Compound, Case, Method, Remark, "Infrared intensity per cell, sum of the two in-plane polarizations [km/mol]"
β-Si3N4(10-10) with NH2 and NH coverages of 4.5 and 4.5 nm⁻², "band of the Si-N stretch of NH2 bonded to Si (mixed with the antisymmetric Si-N stretch of NH bonded to two Si; 4 modes per cell) at the reacting site before the step N-H* + Hf(NMe2)4 → N-Hf(NMe2)3* + HNMe2, cell area 1.3 nm²", DFT-PBEsol, "not checked against measurements; rough, from few k-points", 64